DFT results

compound; symmetry; theory; shear elastic modulus [GPa]; Young's modulus (Y) [GPa]
Sc2RuCd; No. 123; r2SCAN; 44; 115